formula & case & method & remark & result \\
\hline
a free-standing (001) film of 6 cation layers cut from polar orthorhombic (Pca21) Hf0.5Zr0.5O2 & polar axis c, Hf and Zr in alternate planes, with 1 × (NH2⁻ added on the positive face and H⁺ added on the negative face) per 26 Å² cell & r2SCAN+rVV10 & not checked against measurements; rough, as the bare film leaves this phase & energy change from the bare film (per pair of charges put on the faces, taking up NH3, negative if favorable) -0.892 eV \\
Pca2_1 ZrO$_{2}$ (001) slab in vacuum (4 cation layers) & P along c, adsorption of 1 OH⁻ on the P+ surface and 1 H⁺ on the P− surface per 27 Å² & one-shot HSE06 on r2SCAN+rVV10 orbitals and geometries & not checked against measurements; rough, as the bare film leaves this phase & energy change from the bare film (per pair of charges put on the faces, taking up H2O, negative if favorable) -0.517 eV \\